DFT results

compound  space group  system  method  result
ordered Sn₀.₅Ge₀.₅Si₂C₂  Cm  external pressure of 12 GPa  r2SCAN meta-GGA  maximum first-shell bond length around silicon 1.907 Å; volume change -6.190 %
Co₃GeSi  Cmcm  biaxial ε∥ = -0.8%, (001) plane  DFT (PBEsol)  maximum first-shell bond length around silicon 2.369 Å; (001) out-of-plane strain 0.672 %
TiPtNi₂Si₄  Pm  -2% strain applied along the [001] axis  r2SCAN meta-GGA  maximum first-shell bond length around silicon 2.657 Å; average transverse strain 0.739 %
Si₂H₄O₂SSe  Pc  external pressure of 3 GPa  HSE06+D3  maximum first-shell bond length around silicon 1.470 Å; volume change -14.48 %
ZnSiO3  Ibam  +1% uniaxial strain along [001]  r2SCAN meta-GGA  maximum first-shell bond length around silicon 1.630 Å; average transverse strain -0.508 %
wurtzite-kesterite Ag₂ZnSiS₄  -  +1.5% strain applied along the [010] axis  HSE06 hybrid DFT  maximum first-shell bond length around silicon 2.139 Å; average transverse strain -0.490 %
thortveitite-type indium disilicate  -  -1.6% strain applied along the [001] axis  HSE06 hybrid DFT  maximum first-shell bond length around silicon 1.631 Å; average transverse strain 0.554 %
GeH₃BCl₅NSi  P2₁/m  external pressure of 3 GPa  HSE06+D3  maximum first-shell bond length around silicon 1.698 Å; volume change -19.94 %
X2 phase YSO  -  biaxial ε∥ = +1%, (010) plane  r2SCAN meta-GGA  maximum first-shell bond length around silicon 1.647 Å; (010) out-of-plane strain -0.460 %
ordered Sn₂.₅Si₀.₅C₂  Cm  external pressure of 16 GPa  r2SCAN meta-GGA  maximum first-shell bond length around silicon 3.341 Å; volume change -12.87 %
Ag2ZnSiO4  Pc  -0.8% biaxial strain in the (001) plane  r2SCAN meta-GGA  maximum first-shell bond length around silicon 1.641 Å; (001) out-of-plane strain 0.985 %
Si2H2Cl4  P21/c  at 3 GPa  HSE06+D3  maximum first-shell bond length around silicon 1.465 Å; volume change -22.22 %
Sc5SiSeS3  Cm  -1.2% biaxial strain in the (010) plane  r2SCAN meta-GGA  maximum first-shell bond length around silicon 2.669 Å; (010) out-of-plane strain 0.364 %
Zr₂WRu₃Si₃  Amm2  biaxial ε∥ = +3%, (001) plane  r2SCAN meta-GGA  maximum first-shell bond length around silicon 2.815 Å; (001) out-of-plane strain -2.782 %
monoclinic Pt₃Si  -  biaxial ε∥ = -1%, (100) plane  r2SCAN meta-GGA  maximum first-shell bond length around silicon 2.532 Å; (100) out-of-plane strain 1.154 %
BaAg2SiSe2Te2  Fmm2  +1% uniaxial strain along [001]  HSE06 hybrid DFT  maximum first-shell bond length around silicon 2.512 Å; average transverse strain -0.277 %
GeSiC  Ima2  -  r2SCAN meta-GGA  maximum first-shell bond length around silicon 1.921 Å
Zr₃Co₄Si₄  Immm  biaxial ε∥ = -2.4%, (001) plane  r2SCAN meta-GGA  maximum first-shell bond length around silicon 2.760 Å; (001) out-of-plane strain 1.521 %
ordered W₀.₇₅Mo₀.₂₅Si₂  Cmmm  biaxial ε∥ = +2.4%, (010) plane  r2SCAN meta-GGA  maximum first-shell bond length around silicon 2.677 Å; (010) out-of-plane strain -0.727 %
Ba3Ge2Si2  Immm  -  r2SCAN meta-GGA  maximum first-shell bond length around silicon 2.495 Å
GeSi₂O₆  C222  biaxial ε∥ = -1.6%, (001) plane  r2SCAN meta-GGA  maximum first-shell bond length around silicon 1.610 Å; (001) out-of-plane strain 1.939 %
tungsten disilicide  Pnma  biaxial ε∥ = -1.6%, (001) plane  r2SCAN meta-GGA  maximum first-shell bond length around silicon 2.913 Å; (001) out-of-plane strain 0.690 %
tantalum disilicide  C2/m  -3% strain applied along the [001] axis  r2SCAN meta-GGA  maximum first-shell bond length around silicon 2.815 Å; average transverse strain 0.493 %
Ag2HgSiS3Te  Cm  +1% biaxial strain in the (010) plane  HSE06 hybrid DFT  maximum first-shell bond length around silicon 2.135 Å; (010) out-of-plane strain -1.012 %
zinc silicon phosphide  Pna2₁  -  HSE06 hybrid DFT  maximum first-shell bond length around silicon 2.264 Å
Zr₃MoRu₂Si₃  Amm2  -  r2SCAN meta-GGA  maximum first-shell bond length around silicon 2.824 Å
LaRuPbSi  P2₁/m  +1% strain applied along the [010] axis  r2SCAN meta-GGA  maximum first-shell bond length around silicon 2.739 Å; average transverse strain -0.284 %
CoNiGeSi  Pm  -1% biaxial strain in the (001) plane  r2SCAN meta-GGA  maximum first-shell bond length around silicon 2.354 Å; (001) out-of-plane strain 0.978 %
Co₂Ni₃Si₁₀  Immm  biaxial ε∥ = -1.2%, (001) plane  r2SCAN meta-GGA  maximum first-shell bond length around silicon 2.662 Å; (001) out-of-plane strain 0.856 %
PdSiSe3  C2/m  +2% uniaxial strain along [100]  r2SCAN+rVV10  maximum first-shell bond length around silicon 2.305 Å
Sc₅SiSe₄S  C2/m  biaxial ε∥ = -1%, (001) plane  r2SCAN meta-GGA  maximum first-shell bond length around silicon 2.697 Å; (001) out-of-plane strain 0.496 %
Si₁₃C  Imm2  external pressure of 5 GPa  r2SCAN meta-GGA  maximum first-shell bond length around silicon 2.337 Å; volume change -4.398 %